Computed values

r2SCAN run on GaSiO₃ [P-31m], (11-20) face finished: IP = 6.3 eV
r2SCAN run on ThOTe [P4/nmm], (001) face finished: IP = 5.8 eV
r2SCAN run on Sr3Bi2O6 [I4/mmm], (110) surface finished: IP = 3.8 eV
r2SCAN+U run on BaMnF₄ [Cmc2₁], (010) face finished: IP = 5.5 eV